- 2H-WSe2, defect pair of a Ta-on-W substitution and H at an interstitial site, 2H polytype, at the measured lattice, charge 0, atom: Ta with 1 H at 1.98 Å, 6 Se at 2.55 to 2.59 Å and 2 W at 3.27 Å, part of the defect: HSE06 ΔSCF on r2SCAN geometries (remark: such values missed their lab check, which had only other elements; the frozen core may make Ta's shifts 10 to 20% too large) core-level Ta 4f binding-energy shift (relative to Ta on W's site at charge -1) 0.69 eV
- Hf1 O4 Zr1 in Pc, no. 7, defect pair of a C-on-O substitution and a Ta-on-Hf substitution, polar orthorhombic phase, Hf and Zr in alternate (001) planes, charge -3, on the O site with 2 Hf at 2.13 to 2.25 Å and 2 Zr at 2.13 to 2.26 Å, atom: Ta with 1 C at 1.98 Å and 5 O at 2.11 to 2.27 Å, part of the defect: r2SCAN ΔSCF (remark: such values missed their lab check, which had only other elements; the frozen core may make Ta's shifts 10 to 20% too large) core-level Ta 4f binding-energy shift (relative to Ta on Hf's site at charge +1) -3.72 eV, initial-state part of the Ta 4f shift (relative to Ta on Hf's site at charge +1) -2.99 eV, final-state (screening) part of the Ta 4f shift (relative to Ta on Hf's site at charge +1) -0.73 eV
- TaN(001)/amorphous HfO2/TaN(001) with an excess of 4.8 O atoms nm⁻², Ta atom (bonded to 2 O at 1.97 to 2.10 Å and 4 N at 2.00 to 2.16 Å; bonded to the added N; 0.6 Å outside the electrode's outer plane) at interstitial N (1.6 Å into the amorphous HfO2 from the electrode's outer plane) in a stack: r2SCAN ΔSCF (remark: atoms' shifts narrowly missed their lab check; one small model of the interface; the stack has a lower, rebuilt form; includes a wider rearrangement of the stack) core-level Ta 4f binding-energy shift (relative to the same atom without the defect) -0.49 eV
- TiN(001)/amorphous Ta2O5/TiN(001) with an excess of 5.2 O atoms nm⁻², Ta atom (bonded to 6 O at 1.87 to 2.18 Å; bonded to the added O; 3.2 Å into the amorphous Ta2O5 from the electrode's outer plane) at interstitial O (1.8 Å into the amorphous Ta2O5 from the electrode's outer plane) in a stack: r2SCAN ΔSCF (remark: atoms' shifts narrowly missed their lab check; one small model of the interface; includes a wider rearrangement of the stack; without the defect, a final state screened by an electron from the metal, up to 1 eV under the poorly screened one; a final state screened by an electron from the metal, up to 1 eV under the poorly screened one) core-level Ta 4f binding-energy shift (relative to the same atom without the defect) -0.01 eV
- TaN(001)/amorphous Al2O3/TaN(001) with an excess of 4.8 O atoms nm⁻², Ta atom (bonded to 1 O at 1.77 Å and 5 N at 2.12 to 2.38 Å; bonded to the added O; in the electrode's outer plane) at interstitial O (2.0 Å into the amorphous Al2O3 from the electrode's outer plane) in a stack: LAK ΔSCF on r2SCAN geometries (remark: atoms' shifts narrowly missed their lab check; one small model of the interface; the stack has a lower, rebuilt form; includes a wider rearrangement of the stack; atoms move off their sites) core-level Ta 4f binding-energy shift (relative to the same atom without the defect) -0.09 eV
- monoclinic HfO2, defect pair of an Al-on-Hf substitution and a Ta-on-Hf substitution, charge 0, atom: Ta with 7 O at 1.95 to 2.26 Å, part of the defect: PBEsol ΔSCF on r2SCAN geometries (remark: such values missed their lab check, which had only other elements; the frozen core may make Ta's shifts 10 to 20% too large) core-level Ta 4f binding-energy shift (relative to Ta on Hf's site at charge +1) -0.42 eV